According to RPBE//rev-vdW-DF2, the surface reaction CH3C(CH)OH_ads → CH3C(CH)O_ads + H_ads on single-crystal Ru(10-15) (remark: not checked against measurements) has a ΔE_rxn (species adsorbed separately) of -0.46 eV.

According to rev-vdW-DF2, the reaction C2H2* → CHC* + H* on Mo(321) (remark: not checked against measurements) has a ΔE_rxn (species adsorbed separately) of -0.31 eV.